First-principles data

formula & space group & theory & result \\
\hline
ordered CaCdSi$_{0.5}$Ge$_{0.5}$ & Imma, #74 & PBEsol & modulus of rigidity (Hill average) 34.43 GPa; aggregate Young's modulus Y (VRH) 85.57 GPa; max. Γ phonon freq. (computed cell) 243.1 cm-1; excess enthalpy over a mechanical mixture of P4/nmm CaCdGe and P4/nmm CaCdSi 0.263 meV/atom; Poisson's ratio (Voigt–Reuss–Hill average) 0.242; longitudinal acoustic velocity (polycrystalline average) 4.529 km s⁻¹ \\
Hg5S2Se3 & I-4m2 & PBEsol & modulus of rigidity (Hill average) 14.52 GPa; aggregate Young's modulus Y (VRH) 40.03 GPa; elastic stiffness constant C$_{11}$ 80.90 GPa; elastic stiffness constant C$_{12}$ 34.38 GPa; elastic stiffness constant C$_{13}$ 49.45 GPa; elastic stiffness constant C$_{33}$ 64.47 GPa \\
Na$_2$SrBr$_4$ & C2/m, #12 & PBEsol & modulus of rigidity (Hill average) 5.59 GPa; aggregate Young's modulus Y (VRH) 14.88 GPa; max. Γ phonon freq. (computed cell) 173.3 cm-1; Poisson's ratio (Voigt–Reuss–Hill average) 0.331; longitudinal acoustic velocity (polycrystalline average) 2.560 km s⁻¹; S-wave velocity of the polycrystalline material 1.288 km s⁻¹ \\
Ti$_2$MoRu & Fm$\bar{3}$m, #225 & PET-OMAD-S (machine-learned potential) & modulus of rigidity (Hill average) 54.96 GPa; aggregate Young's modulus Y (VRH) 150.1 GPa; elastic stiffness constant C$_{11}$ 298.1 GPa; elastic stiffness constant C$_{12}$ 130.8 GPa; elastic stiffness constant C$_{44}$ 41.24 GPa; Poisson's ratio (Voigt–Reuss–Hill average) 0.366 \\
Al$_2$CTe & I$\bar{4}$2d, #122 & PET-OMAD-S (machine-learned potential) & modulus of rigidity (Hill average) 55.39 GPa; aggregate Young's modulus Y (VRH) 138.9 GPa; elastic stiffness constant C$_{11}$ 147.7 GPa; elastic stiffness constant C$_{12}$ 52.99 GPa; elastic stiffness constant C$_{13}$ 77.50 GPa; elastic stiffness constant C$_{33}$ 135.2 GPa \\
ordered Rb$_{1.5}$K$_{0.5}$S & P$\bar{4}$m2, #115 & SevenNet-l3i5+D3(BJ) (machine-learned potential) & modulus of rigidity (Hill average) 6.50 GPa; aggregate Young's modulus Y (VRH) 17.35 GPa; elastic stiffness constant C$_{11}$ 25.70 GPa; elastic stiffness constant C$_{12}$ 15.70 GPa; elastic stiffness constant C$_{13}$ 10.83 GPa; elastic stiffness constant C$_{33}$ 30.41 GPa \\
LiH$_3$S$_2$ & C2/m, #12 & SevenNet-0+D3(BJ) (machine-learned potential) & modulus of rigidity (Hill average) 4.68 GPa; aggregate Young's modulus Y (VRH) 12.94 GPa; max. Γ phonon freq. (computed cell) 2706 cm-1; Poisson's ratio (Voigt–Reuss–Hill average) 0.384 \\
Sc2ZrN2 & Immm & PET-OMat-S (machine-learned potential) & modulus of rigidity (Hill average) 90.69 GPa; aggregate Young's modulus Y (VRH) 225.2 GPa; Poisson's ratio (Voigt–Reuss–Hill average) 0.241; longitudinal acoustic velocity (polycrystalline average) 7.411 km s⁻¹; S-wave velocity of the polycrystalline material 4.326 km s⁻¹; Debye temperature Θ$_D$ from the average sound velocity 588.0 K \\
Li$_3$PSSe$_3$ & Cm, #8 & PET-OMat-S (machine-learned potential) & modulus of rigidity (Hill average) 11.05 GPa; aggregate Young's modulus Y (VRH) 29.26 GPa; Poisson's ratio (Voigt–Reuss–Hill average) 0.324; longitudinal acoustic velocity (polycrystalline average) 3.788 km s⁻¹; S-wave velocity of the polycrystalline material 1.932 km s⁻¹; Debye temperature Θ$_D$ from the average sound velocity 228.3 K \\
Ni3In2Bi & P-6m2 & PBEsol & modulus of rigidity (Hill average) 47.34 GPa; aggregate Young's modulus Y (VRH) 124.7 GPa; elastic stiffness constant C$_{11}$ 179.7 GPa; elastic stiffness constant C$_{12}$ 96.60 GPa; elastic stiffness constant C$_{13}$ 66.89 GPa; elastic stiffness constant C$_{33}$ 205.2 GPa \\
MgCuP & P4/nmm, #129 & LDA & modulus of rigidity (Hill average) 48.17 GPa; aggregate Young's modulus Y (VRH) 125.6 GPa; elastic stiffness constant C$_{11}$ 194.2 GPa; elastic stiffness constant C$_{12}$ 33.79 GPa; elastic stiffness constant C$_{13}$ 82.13 GPa; elastic stiffness constant C$_{33}$ 183.1 GPa \\
CsNa$_2$LaCl$_6$ & R3, #146 & PET-OMat-S (machine-learned potential) & modulus of rigidity (Hill average) 6.26 GPa; aggregate Young's modulus Y (VRH) 16.25 GPa; elastic stiffness constant C$_{11}$ 22.67 GPa; elastic stiffness constant C$_{12}$ 10.32 GPa; elastic stiffness constant C$_{13}$ 8.89 GPa; elastic stiffness constant C$_{33}$ 19.96 GPa \\